DFT results

Formula & Symmetry & Case & Method & DOS within ~0.4 eV of E$_F$ [states/eV per atom] \\
\hline
HfZrRuN3 & P-3m1 & on the lattice of HfZrNbN3 & DFT-PBEsol & 0.303 \\